We ran r2SCAN+rVV10 on Sr4BiPO (I4mm) and found that its Pugh's ratio B/G is 1.50, its longitudinal speed of sound is 4.18 km s⁻¹, its S-wave velocity VS is 2.48 km s⁻¹, its Debye sound velocity vD is 2.75 km s⁻¹, its θ_Debye is 266 K and its minimum lattice thermal conductivity is 0.54 W m⁻¹ K⁻¹.